First-principles data

| crystal | case | functional | remark | formation energy at the VBM for charge state +3 [eV] | formation energy at the VBM for charge state +2 [eV] | formation energy at the VBM for charge state +1 [eV] | energy of defect formation with the Fermi level at the gap centre [eV] |
|---|---|---|---|---|---|---|---|
| alpha-Bi<sub>2</sub>Te<sub>3</sub> | iron in an interstitial position (Fe<sub>i</sub>), in the growth that favours it most, with chemical potentials relative to the elements of 0 eV for Fe | r2SCAN+rVV10 with HSE06 band edges | a lower state may be missing; not checked against measurements | 0.09 | 0.28 | 0.84 | 1.13 |